We ran ωB97M-V/SMD//B3LYP-D4 on Mo–O bond cleavage in MoO2(OH)-OMoO2OH (MoO3 cluster model) by HO2⁻ in aqueous solution with the anion's O–O bond left intact (3 added explicit waters, c(etchant) = 1 mol/L, via initial addition of the new group to the metal) (remark: this method missed its lab check; includes the metal's uptake of water; the metal may hold too few waters; forms with a further bridge, which can be much lower, were left out) and found that its Gibbs free energy of the reactant complex relative to the separated reactants at 25 °C is -78.6 kJ/mol, its G(first intermediate) − G(separated reactants) at 25 °C (intermediate with the bond intact and a new non-water group on the metal) is -79.5 kJ/mol, its G(TS2) − G(separated reactants) for H transfer at 25 °C is -62.9 kJ/mol, its relative Gibbs energy ΔG of INT2 (bond uncleaved, incoming non-water group bound to the metal, 25 °C, separated reactants as zero) is -97.0 kJ/mol and its relative Gibbs energy of TS3 (Mo-O scission, 25 °C, separated reactants = 0) is -46.4 kJ/mol.
We ran DFT-HSE06 on C on Ga's site with added H near the interface of Si3N4 on the polar faces of GaN (0.5 Å into the GaN from interface 1, the Ga face, (0001), of GaN against Si3N4) (remark: one site in one model; this method missed its lab check) and found that its Fermi contact term of the C-13 hyperfine interaction on the highest-spin-density atom, charge state +1 is 333.1 MHz.
We ran DFT-PBEsol on the band of the bend of OH bonded to Si (mixed with the Si-O stretch of OH bonded to Si; motion of the slab's own bonds; the lower in wavenumber of 2 such; one mode per cell) at the reacting site after the step O-SiMe3* + Sn(NMe2)4 → O-Sn(NMe2)3* + SiMe3(NMe2) (earlier: SiMe3(NMe2) binds at O-H and loses NMe2 as HNMe2) on hydroxylated α-cristobalite SiO2(101) (single silanols, 4.9 OH/nm²) (supercell cross-section 1.6 nm²) (remark: not checked against measurements; the product may have lower forms) and found that its infrared intensity I_⊥ (per cell, field perpendicular to the surface plane) is 13 km/mol.
When the 11 O atoms (those within 4 Å of the defect) at an O vacancy holding one H (charge -1; as H on metal; the missing O was bonded to 1 In and 3 Zn; nearest metals Zn at 1.8 Å, Zn at 2.0 Å, Zn at 2.2 Å, In at 2.7 Å and Zn at 3.0 Å) in amorphous In-Zn oxide (In:Zn = 1:5) is calculated with DFT-r2SCAN (remark: not checked against measurements; a learned potential made the glass; it may ionize in a larger cell; metals trap two of the electrons, and in HSE06 such forms are almost never as stable as charge +1; includes a lasting rearrangement of the glass; without the cell's charged background, about 0.2 eV higher per unit of positive charge), the average initial-state O 1s core-level binding energy shift relative to the same atoms in the defect-free structure is 0.07 eV.
We ran rev-vdW-DF2//r2SCAN+rVV10 on the reaction 1/2 F2(g) → F(surface) on F-covered Ru(10-10) at a coverage of 6.5 F atoms/nm², starting from the clean surface (0.92 nm^2 surface supercell) (remark: r2SCAN+rVV10 missed its lab check; its electronic state is in doubt; r2SCAN+rVV10's magnetism here may be an artefact) and found that its average ΔE of reaction over the coverage range from zero to the present coverage is -3.23 eV and its coverage-averaged reaction energy, 4.4 nm⁻² → this coverage is -2.98 eV.
When the reaction Si2H6* → 2 SiH3* on Ni/Si-terminated NiSi(111) precovered with 1.9 dmap per nm² (1.54 nm² cell, dmap: 1-dimethylamino-2-propoxide) is calculated with RPBE//rev-vdW-DF2 (remark: an adsorbed state may be short-lived; the layer has a lower arrangement that the search missed; the reactant is unbound in this method, so this means little), the activation barrier relative to the adsorbed reactant is 0.62 eV.
We ran harmonic transition-state theory on rev-vdW-DF2 on the elementary step RhCl(PF3)2* → RhCl(PF3)* + PF3* on Rh(211) at an Cl precoverage of 5.6 nm⁻² (cell cross-section 1.78 nm^2) (remark: this method missed its lab check on clean surfaces' barriers; a bond is so stretched that an adsorbate may be little more than its pieces; an adsorbed state may be short-lived; it may split as it lands; may be too fast, as any rise to the separated fragments isn't counted) and found that its base-10 logarithm of the forward reaction rate constant in s⁻¹ at 200 °C is 11.6, its base-10 logarithm of the forward reaction rate constant in s⁻¹ at 300 °C is 11.7 and its base-10 logarithm of the forward reaction rate constant in s⁻¹ at 400 °C is 11.7.
When one Sr atom on free-standing monolayer 1H-NbS2 with one S vacancy in the upper face (where it lands from above) is calculated with rev-vdW-DF2, the Sr magnetic moment (Hirshfeld) is 0.00 Bohr magnetons and the total spin moment of the cell is 0.0 Bohr magnetons.
We ran r2SCAN ΔSCF on r2SCAN+rVV10 geometries on an O atom (bonded to H and C, and to Zn of the surface; accepting an H bond from O, donating an H bond to O) of intact adsorbed acetylacetone (enol) on hydroxylated wurtzite ZnO(0001), with 5.6 bridging OH per nm² (coverage 0.92 per nm²) (remark: the slab has an unscreened polarization field; at best metastable, as a reacted form is lower; a bond of the surface opens) and found that its ΔBE_final(O 1s) vs. substrate peak is 1.10 eV.
We ran rev-vdW-DF2 on the band of the symmetric N-H stretch of weakly hydrogen-bonded NH2 bonded to Hf and Si (one mode per cell) at the reacting site after the step N-Hf(NH2)(NEtMe)2* + NH3 → N-Hf(NH2)2(NEtMe)* + HNEtMe (earlier: Hf(NEtMe)4 binds at N-H and loses NEtMe as HNEtMe, then NH3 replaces the grafted group's NEtMe with NH2, releasing HNEtMe) on β-Si3N4(0001) with 6.0 NH2/nm² and 6.0 NH/nm² (supercell cross-section 1.5 nm²) (remark: the product may have lower forms) and found that its mean bond distance of the stretching bonds is 1.027 Å.
We ran harmonic transition-state theory on optB88-vdW//rev-vdW-DF2 on the reaction HfH(NH)Cl* → HfH(NH)* + Cl* on Hf/N-terminated HfN(100) (remark: the same calculation in rev-vdW-DF2 missed its lab check on barriers) and found that its base-10 logarithm of the forward reaction rate constant in s⁻¹ at 200 °C is 3.2, its base-10 logarithm of the forward reaction rate constant in s⁻¹ at 300 °C is 4.9, its base-10 logarithm of the forward reaction rate constant in s⁻¹ at 400 °C is 6.1 and its log10 of the reverse rate coefficient in s⁻¹ per surface site at 300 °C, for unit coverages of the reacting species is 8.3.
We ran PBEsol on r2SCAN geometries on an extra Ni atom in amorphous GeSe (charge 0, mean over cells) (remark: not checked against measurements; a learned potential made the glass) and found that its ΔE‡ for 10 Å migration from the lowest-energy site is 1.16 eV.
When Ta–N bond breaking by OH⁻(aq) in the TaO(OH)2-NHTaO(OH)2 cluster model of an oxidized Ta nitride surface (3 additional explicit water molecules, 1 M etchant, hydrolysis) is calculated with ωB97M-V/SMD//B3LYP-D4 (remark: this method missed its lab check; includes the metal's uptake of water; the metal may hold too few waters; forms with a further bridge, which can be much lower, were left out), the Gibbs free energy of the reactant complex relative to the separated reactants at 25 °C is -176.7 kJ/mol, the Gibbs free energy of activation for Ta–N bond cleavage at 25 °C relative to the separated reactants is -134.7 kJ/mol and the relative Gibbs energy of the post-reaction complex (25 °C, separated reactants as zero) is -210.2 kJ/mol.
When an In atom (bonded to 6 O; 3.84 Å from the defect) at interstitial H (charge -1; as a hydroxyl; nearest metals In at 2.6 Å, In at 2.7 Å, In at 2.8 Å, In at 3.5 Å and In at 3.6 Å) in am-In2O3 is calculated with DFT-r2SCAN (remark: such values missed their lab check, which had only other elements; a learned potential made the glass; the structure isn't a minimum in HSE06; it may ionize in a larger cell; metals trap two of the electrons, and in HSE06 such forms are almost never as stable as charge +1; includes a lasting rearrangement of the glass), the ¹¹⁵In quadrupole coupling C_Q (eQV_zz/h) is -147 MHz and the asymmetry parameter of the nuclear quadrupole interaction is 0.54.
When Si3H8* dissociation to SiH3SiHSiH3* + H* on the (111) face of Si-terminated CoSi2 carrying 3.6 CO per nm² (cell cross-section 1.12 nm^2) is calculated with harmonic transition-state theory on optB88-vdW//rev-vdW-DF2 (remark: the same calculation in rev-vdW-DF2 missed its lab check on clean surfaces' barriers; any barrier to entering the layer is left out), the decadic logarithm of the reactive sticking coefficient at 300 °C in the absence of blocking by the layer is -3.9.
When Pca2₁ HfO2 with Sr on 3.12% and Nb on 6.25% of the cation sites (fully relaxed, one Hf29Nb2SrO64 SQS, uniform switching through the tetragonal P4_2/nmc structure) is calculated with DFT-PBEsol (remark: not checked against measurements), the activation barrier for ferroelectric switching is 62.6 meV per formula unit, the E_reversed − E_initial (dopants fixed in place) is -5.7 meV per formula unit and the P_s = ΔP/2 along the c axis is 54.3 μC/cm2.
We ran harmonic transition-state theory on rev-vdW-DF2 on the reaction Ta((CH3)3CN)(N(CH3)2)2(NH3)* → Ta((CH3)3CN)(N(CH3)2)2(NH2)* + H* on N-terminated ε-TaN(10-11) (remark: this method missed its lab check on barriers) and found that its log10 of the reverse rate coefficient in s⁻¹ per surface site at 300 °C, for unit coverages of the reacting species is -6.6.
When an O atom (bonded to 3 Hf at 2.04 to 2.09 Å; 3.0 Å from the defect's centre; 4.4 Å into the monoclinic HfO2(010) from the electrode's outer plane) at Si on Hf's site (2.0 Å into the monoclinic HfO2(010) from the electrode's outer plane) in a stack of monoclinic HfO2(010) between W(110) electrodes with 5.6 more O per nm² is calculated with r2SCAN ΔSCF (remark: atoms' shifts narrowly missed their lab check; one small model of the interface; includes a wider rearrangement of the stack; the oxide's binding energies are probably too high), the O 1s XPS peak position in binding energy (E_F = 0, calibrated to one measured peak) is 530.76 eV.
When an In atom (bonded to 4 O; 3.53 Å from the defect) at an O vacancy holding two H (charge +2; as one H on metal and a hydroxyl; the missing O was bonded to 1 In, 1 Ga and 2 Zn; nearest metals Ga at 1.9 Å, Zn at 2.0 Å, In at 2.6 Å, Ga at 3.3 Å and Zn at 3.5 Å) in amorphous In-Ga-Zn oxide (In:Ga:Zn = 1:1:4) is calculated with LAK on r2SCAN geometries (remark: such values missed their lab check, which had only other elements; a learned potential made the glass; the structure isn't a minimum in HSE06), the ¹¹⁵In quadrupole coupling C_Q (eQV_zz/h) is -173 MHz.
We ran TASK on an O vacancy near the interface of SiO2 on Si(110) (5.1 Å into the amorphous SiO2 from interface 1, at a site bonded to 2 Si) (remark: one site in one model; shallow levels aren't counted) and found that its Fermi-level-independent charge state within the band gap of Si is 0.00 e.
When Co→Ir substitution (Co in place of Ir) at the Σ3 (111)[1-10] symmetric tilt GB in CsCl-structure IrAl (one segregated atom for every 0.62 nm² of boundary) is calculated with RPBE (remark: not checked against measurements), the energy of the solute at its most stable segregation site minus that on a substitutional site in bulk IrAl is 0.25 eV.
We ran r2SCAN+rVV10 on the band of the O-H stretch of weakly hydrogen-bonded OH bonded to three La (the higher in wavenumber of 2 such; 2 modes per cell) at the reacting site before the step O-H* + MoO2Cl2 → O-MoO2Cl* + HCl on hydroxylated hexagonal La2O3(0001), with 10.0 OH per nm² (1.2 nm² cell) (remark: such values missed their lab check in r2SCAN+rVV10; one of several forms of this termination; rough for a hydrogen-bonded group) and found that its anharmonic vibrational frequency in the Morse approximation is 3591 cm-1.
When Ga-doped cubic ZnS (F-43m) with 3.12% of the Zn sites substituted (8.0×10²⁰ cm⁻³) (non-SOC calculation, ordered array of neutral impurities, host at its undoped r2SCAN lattice constants) is calculated with DFT-r2SCAN (remark: not checked against measurements; its carriers are neither clearly free nor bound), the calculated majority-channel Ga s gap-level centroid, E − E_VBM is 2.57 eV, the calculated bottom of the majority-spin Ga s level in the gap above the valence band edge is 2.34 eV, the calculated upper edge of the majority-spin Ga s in-gap level relative to the VBM is 2.62 eV, the occupancy of the majority-spin Ga s-like gap state is 97 % and the majority-spin Ga s gap-level weight on Ga is 39 %.
When the Se_S–V_S complex with the vacancy across the layer in free-standing monolayer 2H-WS2 is calculated with rev-vdW-DF2, the thermodynamically stable charge state with the Fermi level at mid-gap is 0.00 e.